Calculated properties

Within LAK + Boltzmann transport with a constant mean free path, BaPb$_{6}$Rh$_{3}$ (Cmcm, No. 63) (r2SCAN structure, axes c < a < b) (remark: not checked against measurements) is found to have a transverse orbital magnetoresistance Δρ/ρ (averaged over three axes, with field times mean free path at 100 T nm) of 4.7 %, a transverse orbital magnetoresistance Δρ/ρ (averaged over three axes, with field times mean free path at 1000 T nm) of 110 %, a longitudinal orbital magnetoresistance Δρ/ρ (averaged over three axes, with field times mean free path at 100 T nm) of 2.3 % and a longitudinal orbital magnetoresistance Δρ/ρ (averaged over three axes, with field times mean free path at 1000 T nm) of 25 %.

the reaction [Ru(NH$_{3}$)$_{3}$(H$_{2}$O)$_{3}$]³⁺ ⇌ [Ru(NH$_{3}$)$_{3}$(OH)(H$_{2}$O)$_{2}$]²⁺ + H⁺ in aqueous solution was studied in ωB97M-V/SMD//B3LYP-D4 with no outer waters and a literature proton hydration energy (remark: this method missed its lab check; the method's mean absolute error on like measurements is 4.1 log units), where its pKa at 25 °C equals -3.9 and its standard Gibbs energy of reaction at 25 °C equals -22.2 kJ/mol.

Within r2SCAN, F occupying the oxygen site in amorphous 1:1:2 In-Ga-Zn oxide (at an O site originally bonded to Zn at 1.97 Å, In at 2.12 Å, In at 2.17 Å, In at 2.30 Å, Fermi level at the conduction band minimum, against ½F2 and ½O2) (remark: a learned potential made the glass; not checked against measurements; one site in one model) is found to have a formation energy (charge +1) of -0.75 eV.

An O atom (bonded to 1 In, 2 Ga and 1 Zn; 3.14 Å from the defect) at an O vacancy holding one H (charge +1; as H on metal; the missing O was bonded to 1 In, 1 Ga and 2 Zn; nearest metals Ga at 2.0 Å, Zn at 2.2 Å, Zn at 2.4 Å, In at 3.0 Å and Ga at 3.1 Å) in amorphous form of InGaZnO$_{4}$ was studied in LAK on r2SCAN geometries (remark: such values missed their lab check; a learned potential made the glass; the sign means little, as η is near 1), where its quadrupole coupling C_Q of ¹⁷O equals -1.89 MHz.

An O atom (bonded to 1 In and 2 Ga at 1.80 to 2.14 Å) in amorphous In-Ga oxide (In:Ga = 1:2) (defect-free, quenched sample 2) was studied in r2SCAN (remark: such values missed their lab check; a learned potential made the glass), where its quadrupole coupling C_Q of ¹⁷O equals 5.11 MHz and its field-gradient asymmetry η equals 0.74.

substitutional Al on the Zr site in the TiN(111)/orthorhombic Hf$_{0.5}$Zr$_{0.5}$O$_{2}$/TiN(111) stack with 5.6 extra O atoms per nm² (5.4 Å from the electrode's outer plane at interface 1, in the orthorhombic Hf0.5Zr0.5O2, at a site bonded to 7 O, 6.3×10¹³ per cm²) was studied in r2SCAN (remark: one site in one model), where its number of Bader electrons that the electrode gains from the defect equals -0.34, its Bader charge of the Al atom equals 2.59 e and its length of the Al atom's shortest bond, to O equals 1.84 Å.

Cd:ZrO$_{2}$ in the antipolar Pbca phase, 9.38 cation% Cd, with compensating V_O on 4.69% of O sites (stress-free, one quasi-random Zr29Cd3O61 cell) was studied in HSE06 on r2SCAN+rVV10 geometries (remark: not checked against measurements; the polar phase is strongly distorted), where its highest filled level relative to the polar Pca21 phase's (aligned at the anions) equals -0.12 eV and its lowest empty level relative to the polar Pca21 phase's (aligned at the anions) equals -0.29 eV.

tetragonal (P42/nmc) ZrO2 with La on 6.25% of the cation sites and Mo on 3.12% of the cation sites (stress-free, one quasi-random Zr29La2MoO64 cell) was studied in PBEsol (remark: not checked against measurements), where its calculated band gap (counting any defect levels) equals 2.45 eV.

Within LAK on r2SCAN geometries, an In atom (bonded to 5 O at 2.03 to 2.26 Å) in amorphous In-Ga-Zn oxide (In:Ga:Zn = 2:2:1) (defect-free, quenched sample 1) (remark: such values missed their lab check, which had only other elements; a learned potential made the glass) is found to have a quadrupole coupling C_Q of ¹¹⁵In of -163 MHz.

single H atom adsorbed on the fcc Ir(110) surface in each periodic cell (125 Å² surface cell) was studied in LAK + Boltzmann transport (remark: the same calculation in r2SCAN missed its lab check), where its diffuseness 1 - p of electron scattering (share of drift momentum lost, 0 if specular) equals 0.530, its added resistivity times thickness per surface of a thick film (averaged over current directions) equals 3.76 μΩ cm nm, its added resistivity times thickness per surface of a thick film (current along [1-10]) equals 2.69 μΩ cm nm, its added resistivity times thickness per surface of a thick film (current along [001]) equals 4.83 μΩ cm nm, its diffuse-scattering cross-section per defect equals 5.9 Å² and its rise in resistivity times thickness over the clean surface's, scaled to one defect per nm² equals 0.41 μΩ cm nm.

Within r2SCAN+rVV10, P21/c Hf$_{0.5}$Zr$_{0.5}$O$_{2}$ co-doped with 6.25% Ta on the cation sublattice and 3.12% N on the anion sublattice (stress-free, one quasi-random Hf15Zr15Ta2O62N2 cell) (remark: not checked against measurements) is found to have an energy relative to the polar Pca21 phase of -45.2 meV per formula unit.

Within r2SCAN+rVV10, the reaction BH3(g) + H* → BH2* + H2(g) (exchange with a surface group; the two bonds swap partners) at a surface Si atom that is rebonded to a step on H-terminated Si(001)-(2×1) stepped surface whose SB step edges are rebonded (4.73 nm² cell) (remark: other bonds change too) is found to have a length of the new B-Si bond in the product of 1.94 Å.

the gas-phase ion-pair formation e⁻ + GaH2(OEt) → GaH(OEt)⁺ + H⁻ + e⁻ was studied in PBE0-D3(BJ)//ωB97X-D3(BJ) (remark: not checked against measurements), where its thermochemical threshold energy at 0 K equals 9.56 eV.

Within LAK + Landauer transport, the C impurity in a Σ7 [$\bar{1}$11](321) symmetric tilt boundary of BCC Mo (interstitial, 1.08 solute atoms per nm²) (remark: the same calculation in r2SCAN missed its lab check on pure metals' clean boundaries; may not be converged) is found to have a specific resistance added to the clean boundary's of 0.003 fΩ m², a specific resistance of 0.805 fΩ m², a mean electron reflection probability of 48.0 % and a Landauer conductance per area of 0.5963 ×10¹⁵ S/m².

Within r2SCAN, Al (fcc) sigma-3 (112)[1$\bar{1}$0] symmetric tilt grain boundary containing Mg (one solute atom per 0.78 nm²) (remark: only its sign was checked against measurements) is found to have a Rice-Wang change in the work of separation per solute atom (negative if embrittling) (solute left where the cleavage finds it) of 0.01 eV and a change in the work of separation per area (solute left where the cleavage finds it) of 0.00 J/m².

the gas-phase dissociative ionization e⁻ + W(NtBu)2(NMe2)2 → W(NtBu)2(NMe2)⁺ + NMe2 + 2 e⁻ was studied in ωB97M-V//ωB97X-D3(BJ) (remark: not checked against measurements), where its thermochemical threshold energy at 0 K equals 10.26 eV.